Simulation summary

crystal; system; method; remark; computed gap between occupied and unoccupied bands of the doped supercell at the sampled k-points [eV]
3C-SiC (space group F-43m) with 1.56% of the Si atoms replaced by V (7.6×10²⁰ cm⁻³); non-SOC calculation, ordered array of charge-neutral dopants, undoped r2SCAN cell parameters, dopant point group -42m; LAK on r2SCAN geometries; "not checked against measurements; another form is close in energy, and other methods may prefer it; other states lie between the host-like edges"; 0.792
heavily indium-doped ZnSe (F-43m, 1.4×10²¹ dopant atoms/cm³ on 6.25% of the zinc sites); periodically repeated neutral dopants, lattice constants fixed at the undoped r2SCAN values, no SOC; HSE06 on r2SCAN geometries; "not checked against measurements; a negative gap means that bands overlap; its carriers are neither clearly free nor bound"; -0.272